DFT results

Sc7BiTe2Se2 in P1, triclinic, dopants on mutually distant sites; r2SCAN (remark: doubtful: it includes the strain energy of another functional's geometry); binding energy E_b of the defect pair (negative for attraction): -2.414 eV
Cu10In5B5Se18Br2 in P1, triclinic, middle pair; PBEsol; binding energy E_b of the defect pair (negative for attraction): -0.887 eV
Mg2Al4Ti2SO11 in P1, triclinic, small pair separation; PBEsol (remark: doubtful: the reference from which the result counts may be unsound); binding energy E_b of the defect pair (negative for attraction): -0.735 eV
Sc2Cu2Hf2AsS7 in Pmc2_1, orthorhombic, dopants on mutually distant sites; PBEsol (remark: doubtful: the cell, or its vacuum, may be too small for this result); binding energy E_b of the defect pair (negative for attraction): -0.008 eV
Ti2Ir13Rh in Cm, monoclinic, small pair separation; OFR2 (remark: doubtful: it includes the strain energy of another functional's geometry); binding energy E_b of the defect pair (negative for attraction): 0.014 eV
Zr8Zn7Cu in I4/mmm, tetragonal, small pair separation; HSE06 (remark: doubtful: it includes the strain energy of another functional's geometry); binding energy E_b of the defect pair (negative for attraction): 0.093 eV
Ta3Co6AsP5 in C2/m, close pair; r2SCAN+rVV10 (remark: doubtful: it includes the strain energy of another functional's geometry); binding energy E_b of the defect pair (negative for attraction): -0.027 eV
HfZr5Al6 in C2/m, monoclinic, middle pair; MACE-MPA-0 (machine-learned potential); binding energy E_b of the defect pair (negative for attraction): 0.005 eV
Hf13Re2Te10 in P1, triclinic, small pair separation; rVV10 (remark: doubtful); binding energy E_b of the defect pair (negative for attraction): 1.356 eV
Y21Se12Cl2 in P1, triclinic, small pair separation; HISS (remark: doubtful: it includes the strain energy of another functional's geometry); binding energy E_b of the defect pair (negative for attraction): 0.073 eV
SnPt7Al4 in Cm, monoclinic, dopants on mutually distant sites; OFR2 (remark: doubtful: it includes the strain energy of another functional's geometry); binding energy E_b of the defect pair (negative for attraction): 0.990 eV
Sr4Pd6Cu2SnSb7 in Cm, monoclinic, middle pair; PET-OMat-S (machine-learned potential) (remark: doubtful: the cells may differ in a second way, such as a distortion that only some of them made, so their differences needn't come from the stated change); binding energy E_b of the defect pair (negative for attraction): -0.374 eV
Ti9Fe2Au16 in Imm2, orthorhombic, middle pair; PET-OMat-S (machine-learned potential); binding energy E_b of the defect pair (negative for attraction): 0.130 eV
Nb9AlB17 in C2/m, monoclinic, dopants on mutually distant sites; r2SCAN+D3(BJ) (remark: doubtful: it includes the strain energy of another functional's geometry); binding energy E_b of the defect pair (negative for attraction): -0.414 eV
Zr4IrPt7Ag4 in Immm, orthorhombic, middle pair; HSEsol (remark: doubtful: it includes the strain energy of another functional's geometry); binding energy E_b of the defect pair (negative for attraction): 0.011 eV
Bi3Sb3O3AsS5 in Cm, monoclinic, dopants on mutually distant sites; TM (remark: doubtful: it includes the strain energy of another functional's geometry); binding energy E_b of the defect pair (negative for attraction): 1.033 eV